- thermal ALD of MoSi2 on Mo/Si-terminated tetragonal MoSi2(110) from MoCl5, then Si2Cl6, then H2, doses: 10 Pa for 2 s then 100 Pa for 10 s then 100 Pa for 10 s, with 5 s purges: a mean-field microkinetic model on rev-vdW-DF2 (worse than guessing on published processes) (remark: this model missed its lab check; some by-products' volatility is assumed; no growth of MoSi2; that may be false, as this functional puts deposition too far uphill; the amount may depend on the film's assumed reach) net Mo atom uptake per ALD cycle at 100 °C 0.00 atoms/nm², net Si atom uptake per ALD cycle at 100 °C 0.00 atoms/nm², net Mo atom uptake per ALD cycle at 200 °C 0.00 atoms/nm², net Si atom uptake per ALD cycle at 200 °C 0.00 atoms/nm²
- molybdenum thermal ALD on the Mo(110) surface by alternating Mo(C6H6)(CO)3 and H2O pulses, doses: 10 Pa for 2 s then 100 Pa for 10 s, with 5 s purges: a mean-field microkinetic model on RPBE//rev-vdW-DF2 (worse than guessing on published processes) (remark: this model missed its lab check; the model has no sink for the precursor's carbon, so any that stays limits growth; saturation is unsure, as dense layers rebuild the surface; self-limited growth, with solid Mo2C favoured; the precursor alone deposits more if its residues can form a compound; growth that counts as self-limited may still rise with the dose) net Mo atom uptake per ALD cycle at 400 °C 11 atoms/nm²
- thermal ALD of Mo2N on Mo/N-terminated β-Mo2N(001) from MoBr4, then H2, then NH3, doses: 10 Pa for 2 s then 100 Pa for 10 s then 100 Pa for 10 s, with 5 s purges: a mean-field microkinetic model on r2SCAN+rVV10//rev-vdW-DF2 (worse than guessing on published processes) (remark: this model missed its lab check; the model lacks some of a nitride's states, so a lack of growth may be false; growth from the precursor alone may be false; saturation is unsure, as dense layers rebuild the surface; self-limited growth, off the film's composition) net Mo atom uptake per ALD cycle at 400 °C 0.65 atoms/nm², net N atom uptake per ALD cycle at 400 °C 0.65 atoms/nm²
- Mo(N(CH3)2)4/SiH2I2 thermal ALD of Mo5Si3 on Si-terminated Mo5Si3(110), doses: 10 Pa for 2 s then 100 Pa for 10 s, with 5 s purges: a mean-field microkinetic model on optB88-vdW//rev-vdW-DF2 (worse than guessing on published processes) (remark: this model missed its lab check; growth from the precursor alone may be false; the model has no sink for the precursor's carbon, so any that stays limits growth; some by-products' volatility is assumed; no growth of Mo5Si3, with solid SiC favoured; that may be false, as this functional puts deposition too far uphill) net Mo atom uptake per ALD cycle at 100 °C 0.00 atoms/nm², net Si atom uptake per ALD cycle at 100 °C 0.00 atoms/nm²